{"compound": "CuGaGe3", "space_group": "P3121", "method": "DFT (r2SCAN)", "E_f [eV/atom]": 0.2}
{"compound": "TaAlCu4", "space_group": "F-43m", "method": "DFT (r2SCAN)", "E_f [eV/atom]": 0.1}
{"compound": "Sc6RuGa2", "space_group": "P-62m, No. 189", "method": "r2SCAN+SOC", "remark": "doubtful: it includes the strain energy of another functional's geometry", "E_f [eV/atom]": -0.5}
{"compound": "Cd2SiO4 (cadmium orthosilicate)", "space_group": "Fddd, No. 70", "method": "r2SCAN+D3(BJ)-ATM", "remark": "doubtful: it includes the strain energy of another functional's geometry", "E_f [eV/atom]": -2.1}
{"compound": "Nb8B4Sn2SeS", "space_group": "Imm2", "method": "DFT (PBEsol)", "E_f [eV/atom]": -0.7}
{"compound": "BaSrMgGa2As4", "space_group": "Cm, No. 8", "method": "DFT (r2SCAN)", "E_f [eV/atom]": -0.9}
{"compound": "Sc8Si", "space_group": "I4/mmm, No. 139", "method": "rVV10", "remark": "doubtful: it includes the strain energy of another functional's geometry", "E_f [eV/atom]": -0.1}
{"compound": "NdZnAsO", "space_group": "P4/nmm, No. 129", "method": "DFT (PBEsol)", "E_f [eV/atom]": -1.8}
{"compound": "Al4B4P2Sb5As", "space_group": "P1", "method": "PET-MAD-S 1.6 (machine-learned potential)", "E_f [eV/atom]": 0.1}
{"compound": "Cs4Ta3BiO12", "space_group": "Im-3m", "method": "MACE-MPA-0 (machine-learned potential)", "E_f [eV/atom]": -2.2}
{"compound": "AgCuAl2Te4", "space_group": "I-42m, No. 121", "method": "hybrid DFT (HSE06)", "E_f [eV/atom]": -0.5}
{"compound": "Sb16Te5Se", "space_group": "P2/m, No. 10", "method": "r2SCAN+rVV10", "E_f [eV/atom]": -0.1}
{"compound": "BaSrSnS4", "space_group": "P21/m, No. 11", "method": "hybrid DFT (HSE06)", "E_f [eV/atom]": -1.5}
{"compound": "Mg4Pt3", "space_group": "R-3m, No. 166", "method": "hybrid DFT (HSE06)", "remark": "doubtful: it includes the strain energy of another functional's geometry", "E_f [eV/atom]": -0.8}
{"compound": "Ni2B", "space_group": "Fm-3m", "method": "r2SCAN+rVV10", "E_f [eV/atom]": -0.2, "lab value": "Ni2B (tetragonal, I4/mcm): formation enthalpy = -0.22 eV/atom (298 K)"}
{"compound": "ZrMnIn3", "space_group": "P2/m, No. 10", "method": "DFT (PBEsol)", "remark": "not the ground state", "E_f [eV/atom]": 0.0}
{"compound": "MgAl2Se4", "space_group": "R-3m, No. 166", "system": "2D slab, 1-layer-thick film", "method": "r2SCAN+D4", "remark": "doubtful: it includes the strain energy of another functional's geometry", "E_f [eV/atom]": -1.1}
{"compound": "Ba3RuFe2O9", "space_group": "P-3m1, No. 164", "method": "DFT (PBEsol)", "E_f [eV/atom]": -2.0}
{"compound": "Fe6Co", "space_group": "R-3m, No. 166", "method": "hybrid DFT (HSE06)", "remark": "doubtful: it includes the strain energy of another functional's geometry", "E_f [eV/atom]": 0.0}
{"compound": "Sr2Sn3O8", "space_group": "C2/m, No. 12", "method": "AM05", "remark": "doubtful: it includes the strain energy of another functional's geometry", "E_f [eV/atom]": -2.1}
{"compound": "ZrTi2Te6", "space_group": "P-31m, No. 162", "system": "2D slab, 1-layer-thick film", "method": "SCAN+rVV10", "remark": "doubtful: it includes the strain energy of another functional's geometry", "E_f [eV/atom]": -0.7}
{"compound": "BaTl2Mo2O8", "space_group": "R-3m, No. 166", "method": "hybrid DFT (HSE06)", "E_f [eV/atom]": -2.0}
{"compound": "HfGeO4 (hafnium germanate)", "space_group": "P-421m, No. 113", "method": "hybrid DFT (HSE06)", "E_f [eV/atom]": -2.6}
{"compound": "Ta3Cu2AuZn6", "space_group": "Cmmm", "method": "SevenNet-0 (machine-learned potential)", "remark": "doubtful: it relaxed to a cell whose proportions differ from the given one's by over 8%", "E_f [eV/atom]": -0.1}